Computed values

Task: estimate the r2SCAN+rVV10 result for orthorhombic K₄S₃Cl₂ (Pnma, #62).
Answer: formation energy -1.53 eV/atom

Task: estimate the PBEsol result for trigonal Sc₂TiPt₃ (P3̄m1, #164).
Answer: formation energy -1.05 eV/atom